DFT results

Q: What does PBEsol give for Sn5S2Se2Te in R3m?
A: The formation energy per atom is -0.42 eV/atom.

Task: estimate the PBEsol result for barium indium oxide (Ba2In2O5) in C2/m.
Answer: formation energy per atom -2.07 eV/atom

Q: What does PET-MAD-S 1.6 (machine-learned potential) give for Ag2Ba2SeTeF2 in P4mm?
A: The formation energy per atom is -2.27 eV/atom.

Task: estimate the MACE-MPA-0 (machine-learned potential) result for sodium chloride (NaCl2) in I4/mmm.
Answer: softest optical mode frequency at q = 0 (negative if unstable) 27.80 cm-1

Task: estimate the HSE06 result for Pd3InSnSe2 in R-3m.
Answer: DOS within ~0.2 eV of EF 0.402 states/eV per atom

Q: What does r2SCAN+D3(BJ) give for C3IN in P21/m (3 GPa)?
A: The softest optical mode frequency at q = 0 (negative if unstable) is 53.24 cm-1.

Q: What does r2SCAN give for intermetallic Ta3Rh5 in Cmmm (ε_biax = +0.8% in the (001) plane)?
A: The DOS within ~0.2 eV of EF is 0.709 states/eV per atom, the strain energy per atom is 1.613 meV atom⁻¹ and the average of the two in-plane principal stresses (tension taken as positive) is 2.142 GPa.

Q: What does r2SCAN give for zinc oxide (ZnO)?
A: The directionally averaged lattice thermal conductivity κL at 300 K is 49.59 W/m·K, the lattice thermal conductivity perpendicular to the c axis at 300 K is 47.90 W/m·K, the κL along the c axis at 300 K is 52.97 W/m·K and the isotopically pure lattice thermal conductivity κ_pure at 300 K, averaged over x, y and z is 55.05 W/m·K.
As measured, it has a thermal conductivity of 0.54 W/(cm K) (wurtzite, 300 K), a thermal conductivity of 60 W/(m K) (wurtzite, in the basal plane) and a thermal conductivity of 54 W/(m K) (single crystal, along c, 300 K).

Q: What does PBEsol give for ZnSn2PbSe2S2 in Cm?
A: The volume is 25.6 Å^3/atom.

Task: estimate the AM05 result for intermetallic HfZr2 in P6/mmm (remark: without LO-TO splitting).
Answer: highest phonon wavenumber at q = 0 (without LO–TO splitting) 168 cm-1

Q: What does HISS+SOC give for strontium silver selenide (SrAg2Se2) in P-3m1?
A: The C13 is 34.14 GPa, the C33 is 83.18 GPa, the C44 is 19.50 GPa, the Poisson's ratio νH in the Hill approximation is 0.309, the polycrystalline longitudinal sound velocity is 3.644 km/s and the polycrystalline transverse sound velocity is 1.916 km/s.

Task: estimate the PBEsol+D3 result for InAlN2 in R3m (+1.6% biaxial strain in the (10-10) plane, other dimensions held).
Answer: calculated band-gap energy 0.74 eV
When Al0.5In0.5N (alloy, wurtzite, P63mc) is measured, the optical gap is 2.56 eV (film, sputtered on sapphire, degenerate n-type 10^20-10^21 cm-3, Burstein-Moss shifted).